{"formula": "Co", "sg": "P6₃/mmc", "case": "cleavage through a sheet of Ti on Co sites in the (0001) plane, Ti coverage 4.78 atoms nm⁻² or 1 per 4 primitive 1×1 cells, no net cell charge, cleavage through a 1.98 Å interlayer gap", "xc": "RPBE on rescaled PBEsol geometries", "remark": "not checked against measurements", "relaxed work of separation (both faces together) [J/m²]": 3.75}
{"formula": "ScSi", "sg": "Cmcm", "case": "Sc vacancy", "xc": "r²SCAN", "relaxation volume (192-site supercell) [Å³]": -1.4, "distance from the vacant site to the nearest Si atom [Å]": 2.72}